DFT results

DFT-HSE06 run on Co2Ni2Cu3 in Imm2, at 8 GPa finished: D(E) averaged from about 0.2 eV below to about 0.2 eV above EF = 0.329 states/eV per atom, degree of spin polarisation around EF = -32.63 %, maximum site-projected spin moment = 2.197 μB
vdW-DF3-opt1 run on Sc4CuAuAg6 in I4mm finished: average volume per atom = 17.7 Å^3/atom
SCAN run on tetragonal MgPbS₂ in I-42d finished: electron band mass = 0.51 m₀
DFT-HSE06 run on Ru3Ni3Ge2Si2 in Cm, +1% biaxial strain in the (010) plane finished: average volume per atom = 13.7 Å^3/atom
DFT-HSE06 run on triclinic Al₂GaIn₂BAs₆ in P1, ordered, space group Cm, 50% unlike pairs (remark: doubtful: it includes the strain energy of another functional's geometry) finished: E − E(Cm order, 30% unlike pairs) = -2.382 meV/atom
DFT-HSE06 run on Zn5Ir6Al in Immm, -2% uniaxial strain along [100] finished: theoretical bandgap energy = 0.00 eV
DFT-r2SCAN run on cubic ZnTe in F-43m, +1.2% [110]/[001] shear strain finished: electron band mass = 0.11 m₀ [observed: unstrained ZnTe (cubic (Td), F-43m): electron mass 0.12 m_e (single crystal)]
SevenNet-0 (machine-learned potential) run on monoclinic Cu₃Au₂Ca₂ in C2/m finished: average volume per atom = 19.4 Å^3/atom
DFT-HSE06 run on tetragonal NbCs₃O₄ in I-42m finished: C33 = 35.07 GPa, C44 = 9.15 GPa, Voigt-Reuss-Hill Poisson ratio ν_VRH = 0.371, longitudinal wave velocity of the polycrystalline aggregate = 2.977 km s⁻¹, vt (polycrystal) = 1.349 km s⁻¹, θD from the mean sound velocity = 149.5 K
DFT-HSE06 run on rhombohedral Bi₃SbTe₆ in R-3m, pressure: 2 GPa finished: theoretical bandgap energy = 0.53 eV
TPSS run on tetragonal GaFeMn₂N in P4/mmm finished: D(E) averaged from about 0.2 eV below to about 0.2 eV above EF = 0.911 states/eV per atom, degree of spin polarisation around EF = -51.93 %, maximum site-projected spin moment = 2.954 μB
DFT (LDA) run on ordered CdSe₀.₇₅Te₀.₂₅, two-dimensional structure finished: theoretical bandgap energy = 0.00 eV
TASK run on rhombohedral Ag₃Rb₂CsAs₂ in R-3m, ε_biax = -1.5% in the (0001) plane finished: electron band mass = 0.35 m₀
DFT-PBEsol run on tetragonal LiCu₂Sc₃ in P4/mmm, with the lattice vectors of Sc₃Cu₂Zn finished: D(E) averaged from about 0.2 eV below to about 0.2 eV above EF = 0.798 states/eV per atom, Hill-averaged shear modulus GH = 35.07 GPa, VRH Young's modulus = 91.03 GPa, C11 = 118.2 GPa, C12 = 68.52 GPa, C13 = 57.58 GPa
DFT-r2SCAN run on tetragonal AlZn₄Sc₅ in P4/mmm finished: C33 = 111.5 GPa, C44 = 79.63 GPa, Voigt-Reuss-Hill Poisson ratio ν_VRH = 0.245, longitudinal wave velocity of the polycrystalline aggregate = 5.717 km s⁻¹, vt (polycrystal) = 3.324 km s⁻¹, θD from the mean sound velocity = 414.2 K
PET-OMat-S (machine-learned potential) run on rhombohedral B₂Al₅As₄P₃ in R3m finished: B0 = 81 GPa